First-principles data

At the HSE06 hybrid DFT level, the $\mathrm{Cd_{C}}$ defect in cubic diamond (C) (in the q = -2 charge state) (remark: from a small supercell, whose images affect the defect strongly) shows a diagonal element of the isotropic on-site force-constant matrix of Cd of 43.7 eV/Å².
At the HSE06 hybrid DFT level, zinc-blende CdTe shows a diagonal element of the isotropic on-site force-constant matrix of Cd of 4.5 eV/Å².